DFT results

r2SCAN meta-GGA predicts that CdHgZn₆Se₈ in P3m1, #156 (at the lattice parameters of CdHgZn₆S₈) has an average nearest-neighbor distance ⟨dNN⟩ of 2.369 angstrom and a mean bond length between the Se site and its 4 nearest neighbours of 2.393 angstrom.

r2SCAN meta-GGA gives Mg₃Zn₃S₄Se₂ in P3m1, #156 (at the lattice parameters of Cd₃Zn₃S₄Se₂) an average nearest-neighbor distance ⟨dNN⟩ of 2.446 angstrom and a mean bond length between the Mg site and its 4 nearest neighbours of 2.499 angstrom.